Simulation summary

low-density amorphous structure of InGaZnO₄ at 4.75 grams per cubic centimetre, O atom (bonded to 1 In and 2 Ga at 1.84 to 2.25 Å), no defects, quench #3
functional: DFT (r2SCAN)
remark: such values missed their lab check; a learned potential made the glass
¹⁷O NMR quadrupolar coupling parameter C_Q: 5.24 MHz
EFG asymmetry parameter η: 0.37